First-principles data

MS-B86bl run on Rh2NiAl3(110) surface in P4/mmm, thickness t = 8.4 Å finished: WF = 4.74 eV
HSE12s run on Y5SnS4(100) surface in I4/m, thickness t = 13.3 Å finished: WF = 2.71 eV
HSE run on CoPt2Pd2(110) surface in I4/mmm, thickness t = 7.6 Å finished: WF = 5.06 eV
HSE run on BaMgGa3, (100) film, approx. thickness 14 Å, Sn instead of the outermost Ga finished: WF = 3.71 eV
r²SCAN run on ScNbPt2Sn2(100) surface in Pmn21, thickness t = 6.6 Å finished: WF = 4.22 eV
r²SCAN run on VTlF2, (11-20) film, about 10 Å thick (on the ordered crystal's own axes), with Ga for the outermost Tl finished: WF = 3.04 eV
DFT-LDA run on Ti5CuAl4 in P4/mmm, (101) surface, 8.3 Å film finished: WF = 3.56 eV
HSEsol run on V9Ir in C2/m, (100) surface, 18.0 Å film finished: WF = 3.86 eV
GGA-PBEsol run on PtPdSi2(010) surface in Pmc21, thickness t = 6.0 Å finished: WF = 4.93 eV
optB86b-vdW run on IrGeP(100) surface in Pmn21, thickness t = 10.1 Å finished: WF = 4.94 eV
r²SCAN run on Au8Zn2Sn in C2/m, (001) surface, 12.8 Å film finished: WF = 4.79 eV
HSE run on NiAuSn4(001) surface in P21/c, thickness t = 6.6 Å finished: WF = 4.39 eV